Simulation summary

Compound & Symmetry & System & Functional & Remark & Result \\
\hline
In$_2$Ni$_2$Mg$_3$(0001) slab & R-3m, no. 166 & 13.9 Å thick layer & hybrid DFT (HSE06) & - & N(E) within ~0.2 eV of E$_F$ 0.269 states/eV per atom \\
Zn$_4$Sc$_3$Si$_2$(10-10) slab & P-62m, no. 189 & 5.6 Å thick layer & SOGGA & - & N(E) within ~0.2 eV of E$_F$ 0.487 states/eV per atom \\
ZnMg$_2$Si(010) slab & Amm2, no. 38 & 5.8 Å thick layer & hybrid DFT (HSE06) & - & N(E) within ~0.2 eV of E$_F$ 0.326 states/eV per atom \\
W$_5$Ta(100) slab & C2/m, no. 12 & 14.3 Å thick layer & HSE12s & doubtful & N(E) within ~0.2 eV of E$_F$ 0.465 states/eV per atom \\
Ag$_8$Au & I4/mmm, no. 139 & - & DFT (LDA) & doubtful: the k-mesh, or the interpolation on it, may be too coarse & N(E) within ~0.2 eV of E$_F$ 0.258 states/eV per atom \\
CuPtSc(100) slab & I4mm, no. 107 & 8.4 Å thick layer & DFT (PBEsol) & - & N(E) within ~0.2 eV of E$_F$ 0.471 states/eV per atom \\
BaSbAs(11-20) slab & P3m1, no. 156 & 14.4 Å thick layer & r2SCAN+SOC & - & N(E) within ~0.2 eV of E$_F$ 0.430 states/eV per atom \\
Y$_2$La$_3$ & - & (10-11)-oriented film, slab thickness ca. 9 Å, Miller indices {733} in the underlying cubic lattice, Lu substitution at the outermost Y positions & hybrid DFT (HSE06) & - & N(E) within ~0.2 eV of E$_F$ 1.157 states/eV per atom \\
Cu$_3$Ir(100) slab & P4/nmm, no. 129 & 5.4 Å thick layer & DFT (PBEsol) & - & N(E) within ~0.2 eV of E$_F$ 0.801 states/eV per atom \\
PtRh$_2$ & I4/mmm, no. 139 & - & DFT (PBEsol) & - & N(E) within ~0.2 eV of E$_F$ 1.517 states/eV per atom; mean carrier speed at the Fermi energy 4.410 10⁵ m/s \\
Mo$_3$Ti & Cmmm, no. 65 & - & DFT (r2SCAN) & - & N(E) within ~0.2 eV of E$_F$ 0.834 states/eV per atom; mean carrier speed at the Fermi energy 4.594 10⁵ m/s \\
NiLaCa$_2$(110) slab & P4mm, no. 99 & 5.0 Å thick layer & DFT (PBEsol) & - & N(E) within ~0.2 eV of E$_F$ 1.011 states/eV per atom \\